With DD-RSH-CAM, we obtain for the Ru_Sc defect in Al7 N8 Sc1 (space group Cm) (ordered phase of the alloy) a photoluminescence linewidth at 300 K for recombination of a valence-band hole with the defect in charge state 0 of 0.63 eV.

Calculations on the Co_Si defect in 3C-carborundum with HSE (remark: this method missed its lab check on levels) yield a PL FWHM (300 K, electron capture, initial charge +1) of 0.46 eV.

With DD-RSH-CAM, we obtain for the Cu_i defect in corundum-type gallia (remark: a lower state may be missing; this method missed its lab check on levels) a PL FWHM (300 K, electron capture, initial charge +3) of 0.78 eV.

With DD-RSH-CAM, we obtain for the Na_i defect in tetragonal zirconium oxide (remark: a lower state may be missing; this method missed its lab check on levels) a photoluminescence linewidth at 300 K for recombination of a valence-band hole with the defect in charge state 0 of 0.64 eV.

With HSE, we obtain for the H_Ge defect in diamond-cubic germanium (space group Fd-3m) (remark: an unsure finite-size correction; may be too deep; a charge may not be stable; this method missed its lab check on levels) a photoluminescence linewidth at 300 K for recombination of a valence-band hole with the defect in charge state -2 of 0.18 eV.

With DD-RSH-CAM, we obtain for the In_Ge defect in cristobalite-like germanium(IV) selenide (space group I-42d) (remark: a lower state may be missing; a charge may not be stable; this method missed its lab check on levels) a PL FWHM (300 K, electron capture, initial charge 0) of 0.31 eV.

Calculations on the Bi_In defect in cubic indium(III) phosphide (space group F-43m) with DD-RSH-CAM yield a photoluminescence linewidth at 300 K for recombination of a valence-band hole with the defect in charge state 0 of 0.24 eV.

Calculations on the Cr_i defect in Al7 In1 N8 (space group Cm) (ordered phase of the alloy) with DD-RSH-CAM (remark: a lower state may be missing; this method missed its lab check on levels) yield a PL FWHM (300 K, electron capture, initial charge +3) of 0.72 eV.